Calculated properties

| formula | system | functional | remark | effective Hubbard correlation energy U of the defect at charge +1 [eV] |
|---|---|---|---|---|
| interstitial carbon close to the interface of SiO$_2$ with the (11$\bar{2}$0) face of 4H-SiC | 1.3 Å into the amorphous SiO2 from interface 2, bonded to 1 C + 1 H + 1 O + 1 Si at charge +2, bonded to 1 O + 2 Si at charge -2 | TASK | one site in one model; the defect moves or rebonds away from this site; the same calculation in HSE06 missed its lab check | -0.73 |